Simulation summary

Compound	Space group	Functional	Remark	E_mix (ref. VMo3B4 and FeMo3B4, both Pm) [meV/atom]
Mo6FeVB8	Cm, No. 8	DFT (r2SCAN)	doubtful: it includes the strain energy of another functional's geometry	-0.386